Computed values

Formula; Space group; System; Theory; Result
GeSiS4; P-4m2; -; PBE+D3(BJ); K_0 33 GPa
Cs2HgCl4 (cesium tetrachloromercurate); P21; +1.6% biaxial strain in the (010) plane; GLLB-SC; m_e* 0.97 mₑ
ZnNi2O4; Imma; -; DFT-PBEsol; magnetic moment 0.12 μB/atom
Li2Mg3F8; R-3m; on the lattice of Li2Mn3F8; rev-vdW-DF2; "mean NN distance 1.999 Å; avg. NN distance at the Mg site (6 neighbors) 2.045 Å"